Simulation summary

compound & system & method & remark & E_seg relative to a substitutional site in bulk Ir (negative if bound) [eV] \\
\hline
Si impurity at the Σ7 (321)[-111] symmetric tilt grain boundary of face-centered cubic Ir & substituting on the most compressed Ir site, one solute atom per 0.83 nm² & r2SCAN & this method missed its lab check & 0.02 \\